formula & space group & system & method & remark & result \\
\hline
orthorhombic Ca2LaIr & Pnma, #62 & - & r2SCAN & - & average energy of a set of vacancies 1.44 eV \\
monoclinic Mg5CdS6 & C2/m, #12 & magnesium-site rhodium & the study of a defect in HSE06 (with r²SCAN's lattice and size correction) & - & HSE06 donor charge transition level below the conduction band minimum 1.11 eV; acceptor transition level of the defect above the valence band maximum (HSE06) 2.21 eV; min(ET − EV, EC − ET) for the deepest defect level in HSE06 1.11 eV \\
triclinic BaMg3GeN4 & P-1, #2 & - & derived from a search for surface states (r²SCAN) & may differ on a face or cut of like energy & surface-to-bulk band gap ratio (semilocal DFT) 57 % \\
Rh6CuGa5 & Cmmm & (010) surface & r2SCAN & - & WF 4.82 eV \\
orthorhombic Pd3Te2 & Cmcm, #63 & - & r²SCAN+rVV10 & - & shear modulus G 29 GPa; Young's modulus of elasticity 82 GPa \\
NaHg2O2I & P6222 & - & r2SCAN & - & total magnetic moment per atom 0.00 μB per atom \\
triclinic NbSbO4 & P-1, #2 & - & G0W0@r²SCAN, before the exciton & - & calculated fundamental gap from G0W0 without electron–hole interaction 4.00 eV \\
tetragonal MgZnS2(112) slab & P-4m2, #115 & - & r2SCAN & on (112), next to S and Zn & ΔE‡_diss(H2*, r²SCAN) 1.29 eV; r2SCAN E_act for surface dissociation of H2 (gas-phase initial state) 1.136 eV; adsorption energy ΔE_ads of H2 dissociated into neighboring fragments, calculated with r2SCAN 0.84 eV; ETS for H2 dissociation in r2SCAN 1.14 eV \\
tetragonal Zr2N(100) slab & I41/amd, #141 & - & RPBE & - & DFT-RPBE adsorption energy E_ads of H -0.73 eV; RPBE Ead(OH) -1.978 eV; RPBE adsorption energy of H relative to that of OH 1.25 eV \\
KMnAs & P4/nmm & - & r²SCAN+rVV10 & - & average volume per atom 24.2 Å3/atom \\
tetragonal MgZnSn2As4 & I-4, #82 & - & an optimally tuned hybrid (PBE-based, with a spin-orbit correction) & - & calculated difference between the minimum direct gap and the fundamental gap with the optimally tuned hybrid functional 0.00 eV \\
rhombohedral Ru4AlGe3(10-14) slab & R3, #146 & - & r2SCAN & - & surface energy σ 2.17 J m⁻² \\